Pca2₁ HfO<sub>2</sub> with 6.25% Al on cation sites, compensated by vacancies on 1.56% of O sites, (001)-oriented film, ε = +1% (biaxial), one Hf<sub>30</sub>Al<sub>2</sub>O<sub>63</sub> special quasirandom structure, monodomain, x1 along the long cell axis, x3 along P referenced to fluorite | r2SCAN (remark: not checked against measurements) | effective d<sub>33</sub> of a film clamped by its substrate, along the film normal -3.79 pm/V
wurtzite ZnO with Mg on 50% of the cation sites, (0001) film at -2% biaxial strain, one quasi-random Zn24Mg24O48 cell, single domain | LDA (remark: the same calculation in r2SCAN+rVV10 missed its lab check) | effective d<sub>33</sub> of a film clamped by its substrate, along the film normal 5.18 pm/V
polar orthorhombic (Pca21) HfO2, (111) film at -2% biaxial strain, single domain, axis 1 the long one and 3 along the polarization as counted from fluorite | LDA (remark: not checked against measurements) | effective d<sub>33</sub> of a film clamped by its substrate, along the film normal -2.19 pm/V
wurtzite GaN doped with 41.7% Sc on the cation sites, (0001) growth plane, +1% biaxial strain, one quasi-random Ga<sub>28</sub>Sc<sub>20</sub>N<sub>48</sub> simulation cell, free of domain walls | PBEsol (remark: the same calculation in r2SCAN+rVV10 missed its lab check) | effective d<sub>33</sub> of a film clamped by its substrate, along the film normal 14.63 pm/V
wurtzite GaN with Sc on 25% of the cation sites, (0001) film at +3% biaxial strain, one quasi-random Ga36Sc12N48 cell, single domain | r²SCAN+rVV10 (remark: this method missed its lab check) | effective d<sub>33</sub> of a film clamped by its substrate, along the film normal 11.25 pm/V
polar orthorhombic (Pca21) ZrO2 with Ce on 6.25% of the cation sites, (001) film at 0% biaxial strain, one quasi-random Zr30Ce2O64 cell, single domain, axis 1 the long one and 3 along the polarization as counted from fluorite | r2SCAN (remark: not checked against measurements) | effective d<sub>33</sub> of a film clamped by its substrate, along the film normal -4.20 pm/V
HfO<sub>2</sub> in the polar orthorhombic phase (space group Pca2_1, No. 29) with uncompensated V_O on 3.12% of O sites, epitaxial (111) film, +2% in-plane biaxial strain, Hf<sub>32</sub>O<sub>62</sub> supercell, single domain, 1 = long axis, 3 = direction of P with fluorite as reference | r²SCAN+rVV10 (remark: not checked against measurements) | effective d<sub>33</sub> of a film clamped by its substrate, along the film normal -0.86 pm/V
wurtzite GaN doped with 50% Sc on the cation sites, (0001) growth plane, -2% biaxial strain, one quasi-random Ga<sub>24</sub>Sc<sub>24</sub>N<sub>48</sub> simulation cell, free of domain walls | r2SCAN (remark: the same calculation in r2SCAN+rVV10 missed its lab check) | effective d<sub>33</sub> of a film clamped by its substrate, along the film normal 7.63 pm/V
polar orthorhombic (Pca21) ZrO2 with Er on 6.25% of the cation sites and compensating vacancies on 1.56% of the O sites, (111) film at 0% biaxial strain, one quasi-random Zr30Er2O63 cell, single domain, axis 1 the long one and 3 along the polarization as counted from fluorite | r2SCAN (remark: not checked against measurements) | effective d<sub>33</sub> of a film clamped by its substrate, along the film normal -1.84 pm/V
polar orthorhombic (Pca21) HfO2 with Sc on 12.5% of the cation sites and compensating vacancies on 3.12% of the O sites, (111) film at -2% biaxial strain, one quasi-random Hf28Sc4O62 cell, single domain, axis 1 the long one and 3 along the polarization as counted from fluorite | LDA (remark: not checked against measurements) | effective d<sub>33</sub> of a film clamped by its substrate, along the film normal -3.37 pm/V
yttrium- and titanium-doped Pca2_1 ZrO<sub>2</sub> with the two dopants on 6.25% and 3.12% of the cation sites respectively and 1.56% of the O sites vacant for charge compensation, stress-free, one Zr<sub>29</sub>Y<sub>2</sub>TiO<sub>63</sub> SQS, monodomain, 1 = long axis, 3 = polarization direction with fluorite as the nonpolar reference | r2SCAN (remark: not checked against measurements; functionals disagree widely) | d<sub>33</sub>,f of a substrate-clamped film along the c axis -4.39 pm/V
wurtzite AlN doped with 45.8% Sc on the cation sites, σ = 0, monodomain, single SQS configuration, Al<sub>26</sub>Sc<sub>22</sub>N<sub>48</sub> | PBEsol (remark: functionals disagree widely) | d<sub>33</sub>,f of a substrate-clamped film along the c axis 37.45 pm/V
Pca2₁ HfO<sub>2</sub> with 12.5% La on cation sites, compensated by vacancies on 3.12% of O sites, (001)-oriented film, ε = 0% (biaxial), one Hf<sub>28</sub>La<sub>4</sub>O<sub>62</sub> special quasirandom structure, monodomain, x1 along the long cell axis, x3 along P referenced to fluorite | PBEsol (remark: not checked against measurements) | effective d<sub>33</sub> of a film clamped by its substrate, along the film normal -1.85 pm/V
wurtzite GaN doped with 16.7% In on the cation sites, (0001) growth plane, +1% biaxial strain, one quasi-random Ga<sub>40</sub>In<sub>8</sub>N<sub>48</sub> simulation cell, free of domain walls | PBEsol (remark: the same calculation in r2SCAN+rVV10 missed its lab check) | effective d<sub>33</sub> of a film clamped by its substrate, along the film normal 2.95 pm/V
Pca2₁ ZrO<sub>2</sub> with 3.12% Mg on cation sites, compensated by vacancies on 1.56% of O sites, (111)-oriented film, ε = -1% (biaxial), one Zr<sub>31</sub>MgO<sub>63</sub> special quasirandom structure, monodomain, x1 along the long cell axis, x3 along P referenced to fluorite | r²SCAN+rVV10 (remark: not checked against measurements) | effective d<sub>33</sub> of a film clamped by its substrate, along the film normal -2.80 pm/V
polar orthorhombic (Pca21) HfO2 with Ca on 3.12% of the cation sites and compensating vacancies on 1.56% of the O sites, (111) film at -1% biaxial strain, one quasi-random Hf31CaO63 cell, single domain, axis 1 the long one and 3 along the polarization as counted from fluorite | r²SCAN+rVV10 (remark: not checked against measurements) | effective d<sub>33</sub> of a film clamped by its substrate, along the film normal -2.41 pm/V
wurtzite-type AlN with magnesium substituted on 16.7% and tantalum on 8.33% of the cation sites, (0001) growth plane, -2% biaxial strain, one quasi-random Al<sub>36</sub>Mg<sub>8</sub>Ta<sub>4</sub>N<sub>48</sub> simulation cell, free of domain walls | r²SCAN+rVV10 (remark: this method missed its lab check) | effective d<sub>33</sub> of a film clamped by its substrate, along the film normal 3.96 pm/V
wurtzite Al<sub>0.67</sub>Sc<sub>0.33</sub>N doped with 8.33% B on the cation sites, (0001) growth plane, -1% biaxial strain, one quasi-random Al<sub>28</sub>Sc<sub>16</sub>B<sub>4</sub>N<sub>48</sub> simulation cell, free of domain walls | PBEsol (remark: the same calculation in r2SCAN+rVV10 missed its lab check) | effective d<sub>33</sub> of a film clamped by its substrate, along the film normal 10.29 pm/V
aluminum- and silicon-doped Pca2_1 HfO<sub>2</sub> with the two dopants on 6.25% and 3.12% of the cation sites respectively and 1.56% of the O sites vacant for charge compensation, stress-free, one Hf<sub>29</sub>Al<sub>2</sub>SiO<sub>63</sub> SQS, monodomain, 1 = long axis, 3 = polarization direction with fluorite as the nonpolar reference | HSE06 (remark: not checked against measurements; the polar phase is strongly distorted) | d<sub>33</sub>,f of a substrate-clamped film along the c axis -4.25 pm/V
wurtzite GaN doped with 16.7% B on the cation sites, (0001) growth plane, +2% biaxial strain, one quasi-random Ga<sub>40</sub>B<sub>8</sub>N<sub>48</sub> simulation cell, free of domain walls | r2SCAN (remark: the same calculation in r2SCAN+rVV10 missed its lab check) | effective d<sub>33</sub> of a film clamped by its substrate, along the film normal 2.19 pm/V
Pca2₁ Hf<sub>0.5</sub>Zr<sub>0.5</sub>O<sub>2</sub> with 6.25% Y on cation sites, compensated by vacancies on 1.56% of O sites, (001)-oriented film, ε = 0% (biaxial), one Hf<sub>15</sub>Zr<sub>15</sub>Y<sub>2</sub>O<sub>63</sub> special quasirandom structure, monodomain, x1 along the long cell axis, x3 along P referenced to fluorite | PBEsol (remark: not checked against measurements) | effective d<sub>33</sub> of a film clamped by its substrate, along the film normal -3.62 pm/V
polar orthorhombic (Pca21) Hf0.5Zr0.5O2 with N on 3.12% of the anion sites and compensating vacancies on 1.56% of the O sites, (001) film at 0% biaxial strain, one quasi-random Hf16Zr16O61N2 cell, single domain, axis 1 the long one and 3 along the polarization as counted from fluorite | LDA (remark: not checked against measurements) | effective d<sub>33</sub> of a film clamped by its substrate, along the film normal -3.14 pm/V
polar o-HfO<sub>2</sub> with 6.25% of the cations replaced by Ti, (111)-oriented film, ε = 0% (biaxial), one Hf<sub>30</sub>Ti<sub>2</sub>O<sub>64</sub> special quasirandom structure, monodomain, x1 along the long cell axis, x3 along P referenced to fluorite | r²SCAN+rVV10 (remark: not checked against measurements) | effective d<sub>33</sub> of a film clamped by its substrate, along the film normal -1.44 pm/V
wurtzite AlN doped with 8.33% Sc on the cation sites, (0001) growth plane, +2% biaxial strain, one quasi-random Al<sub>44</sub>Sc<sub>4</sub>N<sub>48</sub> simulation cell, free of domain walls | PBEsol (remark: not checked against measurements) | effective d<sub>33</sub> of a film clamped by its substrate, along the film normal 9.56 pm/V